Calculated properties

β-Si3N4(0001) with mixed NH2 (6.0 per nm²) and NH (6.0 per nm²) termination, reaction N-SiCl3* + N2H4 → N-SiCl2(NHNH2)* + HCl (co-reactant's ligand exchange; following N-H* + SiCl4 → N-SiCl3* + HCl; the grafted Si is bonded to one NH of the surface), surface supercell of 1.50 nm²
functional: transition-state theory on ωB97M-V//r2SCAN+rVV10
remark: r2SCAN+rVV10 missed its lab check on barriers; the products lie above the transition state
log10 of the rate constant of crossing the barrier in s⁻¹ (from the adsorbed state, 300 °C): 7.5
log10 of the rate constant of crossing the barrier in s⁻¹ (from the adsorbed state, 400 °C): 8.4

amorphous HfO2 with 6.7×10¹⁴ OH/cm², reaction [C5H7O2]* + Hf(NMe2)4 → NMe2* + [C5H7O2]Hf(NMe2)3* (Hf(NMe2)4 = tetrakis(dimethylamido)hafnium) at a full inhibitor layer of acetylacetone (enol) (bound by Hacac + OH* → C5H7O2* + H2O; 3.3 per nm²), supercell area of 1.19 nm²
functional: HSE06-D3(BJ)//r2SCAN+rVV10
remark: not checked against measurements; a product has no bond to the surface, and might desorb; one patch of a glass that a learned potential made
reaction energy (from the separated reactants to the adsorbed products): -0.67 eV

the gas-phase dissociation AlCl(NCO) → AlCl + NCO
functional: B2GP-PLYP-D3(BJ)//ωB97X-D3(BJ)
remark: not checked against measurements
bond dissociation energy at 0 K: 3.30 eV

CHOH* dissociation to CH* + OH* on Si-terminated WSi2(112) (tetragonal phase)
functional: harmonic transition-state theory on rev-vdW-DF2
remark: this method missed its lab check on barriers; the surface itself rearranges
log10 of the forward rate constant in s⁻¹ (200 °C): 7.3
log10 of the forward rate constant in s⁻¹ (300 °C): 8.2
log10 of the forward rate constant in s⁻¹ (400 °C): 8.9
log10 of the backward rate constant in s⁻¹ (300 °C, per site at unit coverages): -9.2

gaseous Fe(C2Me2)(CO)3, name: (2-butyne)tricarbonyliron
functional: ωB97M-V//ωB97X-D3(BJ)
Fe 3d share of the orbital emptied by vertical ionization: 75 %
C 2p share of the orbital emptied by vertical ionization: 13 %
O 2p share of the orbital emptied by vertical ionization: 9 %
root-mean-square radius of the orbital emptied by vertical ionization: 1.3 Å

7 at.% F-doped silica glass (SiOF) modeled as Si36F8O68, one Ar atom, lowest-energy solute site in one amorphous cell, centred 3.13 Å from the nearest atom of the solute-free host, minimum solute–host separation r(Ar–O) = 3.19 Å
functional: r2SCAN+rVV10
remark: not checked against measurements; the glass is a bond-switching model
solution energy (from the free gas, negative if bound): -0.26 eV
zero-point correction to the solution energy: 0.01 eV

Rh(Me-amd)(CO)2 adsorbed on Rh(111), Me-amd: N,N'-dimethylacetamidinate
functional: optB88-vdW//rev-vdW-DF2
remark: the same calculation in rev-vdW-DF2 missed its lab check on binding energies
harmonic free energy of adsorption at 10 Pa (200 °C): -1.92 eV
harmonic free energy of adsorption at 10 Pa (300 °C): -1.59 eV
harmonic free energy of adsorption at 10 Pa (400 °C): -1.26 eV

transition state of the gas-phase silylation Ru(C2H5)Cp(CO)2 + SiH4 → Ru(C2H5)(SiH3)(CO)2 + CpH, singlet-state reaction
functional: ωB97X-D3(BJ)
magnitude of the imaginary frequency: 975 cm-1
Ru-H distance (additional bond between the two reactants): 1.71 Å
Ru-H Mayer bond order (additional bond between the two reactants): 0.42
total Hirshfeld charge on the first reactant's atoms: 0.11 e

alpha-Ga2O3 (R-3c, #167), lanthanum dopant on a gallium site
functional: r2SCAN with HSE06 band edges + a polaron self-interaction correction
zero phonon line (electron capture at charge +1): 3.56 eV
relaxation energy (electron capture at charge +1): 1.25 eV
mean phonon energy (electron capture at charge +1): 67 meV
lower bound on the Huang Rhys factor (electron capture at charge +1): 18.5
classical barrier to nonradiative capture (electron capture at charge +1): 1.08 eV
emission width at 300 K (electron capture at charge +1): 0.73 eV

wurtzite AlN alloyed with Zn and Ti at 16.7% and 16.7% of the cation sites, respectively, (0001) epitaxial film, +1% biaxial strain, alloy modeled by one Al32Zn8Ti8N48 SQS
functional: DFT (LDA)
remark: not checked against measurements
longitudinal sound speed along c at open circuit: 8.64 km/s

PtBr(g) + e⁻ → Pt(g) + Br⁻(g)
functional: CCSD(T)//ωB97X-D3(BJ)
remark: not checked against measurements; a ground state's spin is unsure
thermochemical threshold energy at 0 K: -0.42 eV

Ta in place of one Cu atom 5.4 Å below the Cu(100) surface
functional: r2SCAN+rVV10 on rescaled rev-vdW-DF2 geometries
remark: the same calculation in rev-vdW-DF2 missed its lab check on pure metals
substitution energy (Ta taken from solid Ta, Cu returned to solid Cu): 1.22 eV